DFT results

Rb₂BaTa₂O₇ (space group I4/mmm) by r2SCAN meta-GGA => me* 0.48 mₑ
Al₄Cr₂O₉ (space group P-3c1) by r2SCAN+U => me* 14.00 mₑ
RbSrBrCl2 (space group P4/mbm) by r2SCAN+rVV10 => me* 0.42 mₑ
La₂AmO₅ (space group C2/c) by r2SCAN meta-GGA => me* 12.00 mₑ
CsRb(SeH)₂ (space group I4/m) by r2SCAN+rVV10 => me* 0.42 mₑ
Fr2NaHoCl6 (space group Fm-3m) by r2SCAN+rVV10 => me* 1.60 mₑ
Fr2TlInF6 (space group Fm-3m) by r2SCAN meta-GGA => me* 0.91 mₑ
MgInGaO4 (space group Imma) by r2SCAN meta-GGA => me* 0.27 mₑ
AgInSiS₄ (space group I-4) by r2SCAN meta-GGA => me* 0.30 mₑ
Ti(H₂PO₄)(PO₄) (space group P2₁/c) by r2SCAN+rVV10 => me* 8.40 mₑ
MgO (space group Ibam) by r2SCAN meta-GGA => me* 0.41 mₑ
C11H17Br2N3Zn (space group P-1) by r2SCAN+rVV10 => me* 11.00 mₑ